First-principles data

According to anisotropic Eliashberg theory in PBEsol, ZrIrSi (Pnma) has a superconducting critical temperature Tc (anisotropic Migdal–Eliashberg) of 2.7 K. As measured, it has a superconducting temperature of 2.04 K (C37 (Co2Si type)).
At the anisotropic Eliashberg theory in PBEsol level, CaCoNiSi2 (I-4m2) shows a superconducting critical temperature Tc (anisotropic Migdal–Eliashberg) of 0.0 K.